Calculated properties

compound; space group; theory; optical birefringence; refractive index n
ZnHfO3; R-3c, #167; PBE0, of the electrons alone, at long wavelengths; 0.040; 2.018